Computed values

r²SCAN gives orthorhombic ordered Zr0.5Ti0.5Si in No. 31 a G-modulus of 101 GPa and a Young's modulus E of 248 GPa.